In<sub>5</sub>CaO<sub>8</sub>(100) (space group F-43m, no. 216)
functional: r2SCAN meta-GGA
remark: on (100), next to In and O
dissociation barrier of adsorbed H<sub>2</sub> (r2SCAN): 0.69 eV
r²SCAN barrier height E<sub>b</sub> for dissociative chemisorption of gaseous H<sub>2</sub>: 0.625 eV
r2SCAN transition-state energy for H<sub>2</sub> dissociation: 0.62 eV

ZrFeSi (space group Pnma), (101) surface
functional: r2SCAN meta-GGA
remark: on (101), next to Zr
dissociation barrier of adsorbed H<sub>2</sub> (r2SCAN): 0.02 eV
r2SCAN transition-state energy for H<sub>2</sub> dissociation: -0.33 eV

In<sub>3</sub>MgSc<sub>5</sub>(10-10) (space group P6<sub>3</sub>/mcm, no. 193)
functional: r2SCAN meta-GGA
remark: on the ScMgIn side of (10−10), next to Sc
dissociation barrier of adsorbed H<sub>2</sub> (r2SCAN): 0.17 eV
r2SCAN transition-state energy for H<sub>2</sub> dissociation: -0.07 eV

Ca3Ag2Al7 (space group R-3m), (10-11) surface
functional: r2SCAN meta-GGA
remark: on (10−11), next to Ca
dissociation barrier of adsorbed H<sub>2</sub> (r2SCAN): 0.25 eV
r²SCAN barrier height E<sub>b</sub> for dissociative chemisorption of gaseous H<sub>2</sub>: 0.16 eV
r2SCAN transition-state energy for H<sub>2</sub> dissociation: 0.16 eV

MoGeAs(001) (space group C2/m, no. 12)
functional: r2SCAN meta-GGA
remark: on (001), next to As and Mo
dissociation barrier of adsorbed H<sub>2</sub> (r2SCAN): 0.27 eV
r2SCAN transition-state energy for H<sub>2</sub> dissociation: -0.05 eV

La<sub>2</sub>SiAs(010) (space group Cmcm, no. 63)
functional: r2SCAN meta-GGA
remark: on the La side of (010), next to La and Si
dissociation barrier of adsorbed H<sub>2</sub> (r2SCAN): 0.27 eV
r²SCAN barrier height E<sub>b</sub> for dissociative chemisorption of gaseous H<sub>2</sub>: 0.127 eV
r2SCAN energy of H<sub>2</sub> fragments coadsorbed on neighboring sites: -0.04 eV
r2SCAN transition-state energy for H<sub>2</sub> dissociation: 0.13 eV

BiCa<sub>6</sub>O<sub>8</sub>(100) (space group Fm-3m, no. 225)
functional: r2SCAN meta-GGA
remark: on the Ca4O3 side of (100), nearest to Ca and O
dissociation barrier of adsorbed H<sub>2</sub> (r2SCAN): 0.39 eV
r²SCAN barrier height E<sub>b</sub> for dissociative chemisorption of gaseous H<sub>2</sub>: 0.311 eV
r2SCAN transition-state energy for H<sub>2</sub> dissociation: 0.31 eV

LaSnO (space group P4/nmm), (102) surface
functional: r2SCAN meta-GGA
remark: on (102), next to La and Sn
dissociation barrier of adsorbed H<sub>2</sub> (r2SCAN): 0.66 eV
r²SCAN barrier height E<sub>b</sub> for dissociative chemisorption of gaseous H<sub>2</sub>: 0.577 eV
r2SCAN energy of H<sub>2</sub> fragments coadsorbed on neighboring sites: 0.04 eV
r2SCAN transition-state energy for H<sub>2</sub> dissociation: 0.58 eV